When a CaAl2Ge2(11-20) slab [P-3m1] (4.2 Å film) is calculated with PBEsol+D3(BJ) (remark: doubtful: it includes the strain energy of another functional's geometry), the surface energy σ is 1.15 J m-2.